Computed values

Within r2SCAN + spin-orbit coupling, Bi2Sr4S [Cmce] (remark: The undoped crystal's own electrons and holes change the coefficient by 10 μV/K or more up to 10¹⁸ per cm³ at 900 K, and the second set's often at heavier doping and lower temperature too. Those values hang on the gap, and on giving electrons and holes the same relaxation time. r2SCAN usually makes a gap too narrow. HSE06 gives these bands a gap of 0.62 eV) is found to have an intrinsic electrical conductivity in the a direction divided by the relaxation time at 300 K of 2.3e-06 ×10¹⁸ per Ω m s and an undoped electrical conductivity over relaxation time along the b axis at 300 K of 2.8e-06 ×10¹⁸ per Ω m s.
As2Te2S [R-3m] was studied in r2SCAN + spin-orbit coupling (remark: The undoped crystal's own electrons and holes change the coefficient by 10 μV/K or more up to 10¹⁸ per cm³ at 600 K and up to 10¹⁹ at 900 K, and the second set's often at heavier doping and lower temperature too. Those values hang on the gap, and on giving electrons and holes the same relaxation time. r2SCAN usually makes a gap too narrow. HSE06 gives these bands a gap of 0.81 eV), where its intrinsic electrical conductivity in the a direction divided by the relaxation time at 300 K equals 3.4e-05 ×10¹⁸ per Ω m s and its σc/τ (undoped, 300 K) equals 1.1e-05 ×10¹⁸ per Ω m s.
Within r2SCAN + spin-orbit coupling, BaPdSe2O6 [C2/c] is found to have an undoped electrical conductivity over relaxation time along the best-conducting direction at 900 K of 0.00012 ×10¹⁸ per Ω m s and an undoped conductivity-to-relaxation-time ratio in the second most conductive principal direction at 900 K of 5.1e-05 ×10¹⁸ per Ω m s.
Within HSE06 + spin-orbit coupling, CaMgTe2 [R-3m] is found to have an intrinsic electrical conductivity in the a direction divided by the relaxation time at 900 K of 1.3e-05 ×10¹⁸ per Ω m s and a σc/τ (undoped, 900 K) of 1.7e-05 ×10¹⁸ per Ω m s.
Within HSE06 + spin-orbit coupling, As2SeS2 [P21/c] is found to have an undoped conductivity-to-relaxation-time ratio in the second most conductive principal direction at 900 K of 8.9e-05 ×10¹⁸ per Ω m s and an intrinsic conductivity per relaxation time σ/τ at 900 K along the least conductive axis of 6.7e-05 ×10¹⁸ per Ω m s.
W2Se3S [P-6m2] was studied in r2SCAN + spin-orbit coupling (remark: The undoped crystal's own electrons and holes change the coefficient by 10 μV/K or more up to 10¹⁸ per cm³ at 600 K and up to 10¹⁹ at 900 K, and the second set's often at heavier doping and lower temperature too. Those values, of which some even have their sign reversed, hang on the gap, and on giving electrons and holes the same relaxation time. r2SCAN usually makes a gap too narrow. HSE06 gives these bands a gap of 0.77 eV), where its σc/τ (undoped, 300 K) equals 7.7e-06 ×10¹⁸ per Ω m s, its σc/τ (undoped, 600 K) equals 0.0028 ×10¹⁸ per Ω m s and its σc/τ (undoped, 900 K) equals 0.027 ×10¹⁸ per Ω m s.
Within HSE06 + spin-orbit coupling, Bi4O4Se3 [Amm2] is found to have a σc/τ (undoped, 300 K) of 1.2e-06 ×10¹⁸ per Ω m s.
Within r2SCAN + spin-orbit coupling, SrMg5Sb4 [P-3m1] (remark: The undoped crystal's own electrons and holes change the coefficient by 10 μV/K or more up to 10¹⁸ per cm³ at 600 K and up to 10¹⁹ at 900 K, and the second set's often at heavier doping and lower temperature too. Those values hang on the gap, and on giving electrons and holes the same relaxation time. r2SCAN usually makes a gap too narrow. HSE06 gives these bands a gap of 0.71 eV) is found to have an intrinsic electrical conductivity in the a direction divided by the relaxation time at 300 K of 5.9e-06 ×10¹⁸ per Ω m s and a σc/τ (undoped, 300 K) of 8e-06 ×10¹⁸ per Ω m s.